Simulation summary

otherwise clean (11-20)-oriented InN surface, reaction NH2* → NH* + H* (decomposition of an adsorbed fragment; the group's H moves to a surface N atom that is three or more bonds from its site, and its N atom bonds to a surface In atom that is two bonds from its site) at two bonded surface atoms (In-NH2 and N-H), in-plane supercell area 1.40 nm²
functional: transition-state theory on HSE06-D3(BJ)//r2SCAN+rVV10
remark: r2SCAN+rVV10 missed its lab check on barriers
log10 of the rate constant in s⁻¹ at 400 °C: 4.7
log10 of the rate constant in s⁻¹ at 550 °C: 6.1
log10 of the rate constant in s⁻¹ at 700 °C: 7.0

silicon (Si), Co in an interstitial position (Co_i), charge 0, spin 1/2, about D3d symmetry, nucleus: Co with 6 Si at 2.33 Å, part of the defect and with the most spin
functional: PBEsol on HSE06 geometries
remark: not HSE06's ground state; another electronic state than HSE06's; not a gapped ground state in this method
integrated spin magnetization in the atom's Voronoi volume: 0.406 electrons

CH3CH2O on Ru(0001) with 1.9 chd nm⁻² preadsorbed, 1.59 nm² cell, chd: 1,3-cyclohexadiene
functional: RPBE//rev-vdW-DF2
remark: the same calculation in rev-vdW-DF2 missed its lab check on clean surfaces
formation energy E_f with respect to gaseous CH4, H2O and H2: 2.11 eV

zinc selenide (ZnSe), Sn-for-Zn substitution (Sn_Zn), net spin moment: 0 μB for charge +2, 1 μB for charge +1
functional: HISS
remark: such values missed their lab check
emission FWHM at 0 K for electron capture in charge state +2: 0.28 eV
emission bandwidth at 0 K for hole capture by a center of charge +1: 0.25 eV

Σ9 (114) symmetric tilt grain boundary about the [1-10] axis in fcc Cu, uniaxially strained along the GB normal at 0 K with no lateral relaxation, 54-site bicrystal, minimum width 2.5 Å, GB spacing 12 Å, kinetic-energy cutoff 450 eV, strain from the length of the clean bicrystal
functional: r2SCAN
remark: a lower structure of the boundary may exist; the cell's two boundaries interact; a rearranged structure's, as its atoms slid first
Cu–Cu distance across the most strained bond at the point of maximum stress: 3.99 Å
largest inscribed-sphere radius at maximum stress, to the nearest nucleus: 2.1 Å
peak sideways sliding between neighbouring atoms at σ_max: 1.0 Å

baddeleyite-type hafnia, Ag-for-Hf substitution (Ag_Hf), charge 0, spin 1/2, about C1 symmetry, nucleus: O with 2 Hf at 2.07 to 2.10 Å and 1 O at 2.36 Å, with the most spin
functional: DD-PBE0 on HSE06 geometries
isotropic ¹⁷O HFCC: -42.5 MHz
anisotropic ¹⁷O hyperfine coupling constant b (A∥ = a + 2b): -117 MHz
¹⁷O CQ: -13.0 MHz
integrated spin magnetization in the atom's Voronoi volume: 0.765 electrons

solid PbF2 [Fm-3m], etch reaction PbF2(s) + 2 CH3OH(g) → Pb(OCH3)2(g) + 2 HF(g)
functional: HSE06-D3(BJ)//r2SCAN+rVV10
remark: only r2SCAN+rVV10 has a lab check's verdict
overall reaction energy per removed atom: 3.43 eV

α-Al2O3 [R-3c], C on Al's site next to Ca on Al's site, charge -3, spin 1/2, about C1 symmetry, nucleus: O with 1 C at 1.41 Å, 2 Al at 1.85 to 1.92 Å and 1 Ca at 2.12 Å, 1.41 Å from the atom with the most spin
functional: HSE06
isotropic ¹⁷O HFCC: -16.5 MHz
anisotropic ¹⁷O hyperfine coupling constant b (A∥ = a + 2b): -11.2 MHz
¹⁷O CQ: -7.75 MHz
quadrupolar asymmetry parameter ηQ: 0.53
integrated spin magnetization in the atom's Voronoi volume: 0.061 electrons
PAW-sphere s spin population of the atom: 0.002 electrons

intermetallic ScAl [Pm-3m], vacancy-assisted In migration, In substituting for Sc together with an Sc vacancy as the initial state, whose lowest-energy solute-vacancy complex places In on an Al site
functional: optB86b-vdW on r2SCAN geometries
remark: the same calculation in r2SCAN missed its lab check; the whole cell distorts, so it may depend on the cell's size; an upper bound
Q at fixed vacancy concentration: 1.30 eV

bixbyite indium(III) oxide, N-for-O substitution complexed with an O monovacancy (N_O–V_O), μ_tot(q = +2) = 1 μB, μ_tot(q = +1) = 0 μB, q = +1 in a metastable atomic configuration
functional: HSE06
remark: one charge is never the lowest (negative U)
ε(2+/+) − Ev: 1.22 eV
Ec − ε(2+/+): 1.39 eV

ring-opening reaction of cyclo[C(CHC)CH(O)CHCCH]* to adsorbed CHCCHCH(O)CCHC over Rh(100)
functional: r2SCAN+rVV10//rev-vdW-DF2
remark: the same calculation in rev-vdW-DF2 missed its lab check
activation energy from the adsorbed reactant: 0.87 eV

Si0.5Ge0.5(100)-2×1 with one H saturating the dangling bond of each dimer atom, etch step (*Ge)(*Si)(*SiH)Ge(OH) + H2O(g) → (*Si)(*SiH)Ge(OH)2 + *GeH (H2O breaking the Ge-Ge back bond), initial d(Ge–O) = 1.81 Å, d(Ge–Si) = 2.40 and 2.47 Å, d(Ge–Ge) = 2.45 Å at the reacting Ge, cleaved bond 2.45 Å, cell area 1.22 nm²
functional: HSE06-D3(BJ)//r2SCAN+rVV10 with a ωB97M-V cluster correction
remark: r2SCAN+rVV10 missed its lab check on barriers; one random arrangement of the alloy
forward barrier from the adsorbed state: 1.95 eV
transition-state energy minus the sum of the isolated reactant energies: 1.47 eV
reverse activation energy: 0.91 eV